Compound; Space group; Case; Functional; Remark; Result
CrPt12Sn3; P4/mmm; Ir substituting for Pt (site 2 of 5), 1 in 24; OFR2; -; "electronic density of states near the Fermi level (within about 0.4 eV) 0.674 states/eV per atom; spin polarisation in the vicinity of the Fermi level 36.00 %; net magnetic moment of the simulation cell (spin only) 5.682 μ_B; highest spin moment of any atom 2.963 μ_B"
MgV2O6; C2/c; (001) facet, 8.1 Å thick film; r2SCAN; -; ionization potential 8.6 eV
Mo3VSe8; P-6m2; neutral molybdenum vacancy (Vac(Mo)) (site 1 of 2), 36-atom simulation cell; HISS; doubtful; net magnetic moment of the simulation cell (spin only) 7 μ_B
La3FeAu; C2/m; -; r2SCAN; -; calculated energy band gap 0.0 eV
InSnBi; I4mm; (100) facet, 3.6 Å thick film; HSE06; -; calculated energy band gap 0.0 eV
NiCu3; P-6m2; (11-20) surface, 5.0 Å film; r2SCAN; -; "electronic density of states near the Fermi level (within about 0.2 eV) 0.474 states/eV per atom; spin polarisation in the vicinity of the Fermi level -27.18 %; highest spin moment of any atom 0.673 μ_B"
Sr2YCu3O6; -; (101)-cut slab, slab thickness of about 11 Å, surface indexed in the ordered cell; HSE06; -; electronic density of states near the Fermi level (within about 0.2 eV) 0.140 states/eV per atom
Ga4NPAs2; I-42m; (100) facet, 10.6 Å thick film; r2SCAN; -; ionization potential 4.8 eV